crystal	symmetry	case	method	remark	result	measured
cubic Mo	No. 229	-	PBEsol	-	unit-cell parameter a 3.129 angstrom; calculated density 10.40 g/cm³; mean nearest-neighbour distance 2.710 angstrom; smallest first-neighbour distance of molybdenum 2.710 angstrom; d_max from Mo to its first coordination shell 2.710 angstrom	a = 3.147 Å (bcc, high-purity compact metal), density = 10.2 g/cm³ (bcc, 298 K)
Ga-I	-	-	PBE	doubtful	Fermi velocity averaged over the Fermi surface 7.263 10⁵ m/s	-
2H-AlN	-	under uniaxial strain of +1.2% in the [11̄00] direction	MACE-MPA-0+D3(BJ) (machine-learned potential)	-	E_strain 1.400 meV atom⁻¹; σ (uniaxial, tension positive) 3.613 GPa	-
hexagonal N₃Nb₂Ta	No. 187	-	r²SCAN	-	heat of formation -1.34 eV/atom	-
L10 CuNi	-	-	PBE	-	Fermi velocity averaged over the Fermi surface 2.799 10⁵ m/s; Drude ħω_p (rms average over x, y and z) 5.646 eV; bare in-plane plasma frequency ωp,ab 5.908 eV; intraband plasma frequency ωp (E ∥ c) 5.083 eV; ρ0λ averaged over transport directions 6.859 10⁻¹⁶ Ω m²; ρλ perpendicular to the c-axis 6.060 10⁻¹⁶ Ω m²	-
tetragonal CuNb₂Ru	No. 123	-	r²SCAN	-	lowest ω_opt(Γ) (< 0 if imaginary) 92.44 cm^-1	-
trigonal Ga₃Pt₂	No. 164	-	WC	-	heat of formation -0.62 eV/atom	-
cubic NiSi₂	No. 225	under 10 GPa	PBE	-	average DOS within approximately ±0.2 eV of the Fermi level 0.291 states/eV per atom; Fermi velocity averaged over the Fermi surface 6.421 10⁵ m/s	-